Computed values

PbSiSr in Pnma, no. 62 was studied in r²SCAN-L, where its electronic density of states near the Fermi level (within about 0.4 eV) equals 0.517 states/eV per atom.
Within HSE12, As₄Ba₃Ca₃P₂ in R32, no. 155 is found to have an electron band mass of 0.24 m_e.
Within r2SCAN, a neutral missing Al atom (next to 4 P) in Al₂AsIn₂P₃ in Cm, no. 8 (32-atom cell) is found to have a mean outward NN displacement Δr around the defect of -0.014 Å and a maximum host-atom displacement Δr_max of 0.306 Å.
A Gd substitutional on vanadium in D022 vanadium trialuminide (1 in 9) was studied in r2SCAN, where its electronic density of states near the Fermi level (within about 0.4 eV) equals 0.283 states/eV per atom and its degree of spin polarisation around EF equals -15.14 %.
Within PBEsol, a neutral missing Ga atom (site 1 of 6) in AlGa₆InSb₈ in P1, no. 1 (32-atom cell, from the pure elements) (remark: doubtful) is found to have an E_form of 1.76 eV.
A Be substitutional on O in magnesium peroxide in Pa3̄, no. 205 (12.5% Be) was studied in HSE06, where its a equals 4.984 Å, its d_avg (doped site to nearest atom) equals 1.377 Å and its relative change in mean atomic volume equals 9.382 %.
A neutral Pt antisite on the Pd site (next to 2 Fe, 6 Ni, 2 Pd and 2 Pt) in FeNi₃Pd₃Pt in P4̄m2, no. 115 (32-atom cell) was studied in r2SCAN, where its electronic density of states near the Fermi level (within about 0.4 eV) equals 0.917 states/eV per atom, its degree of spin polarisation around EF equals -64.64 %, its net magnetic moment of the simulation cell (spin only) equals 28.29 μB and its maximum site-projected spin moment equals 3.437 μB.
PdCuIn4 in I422 was studied in PET-OMAD-S (machine-learned potential), where its K0 equals 80 GPa.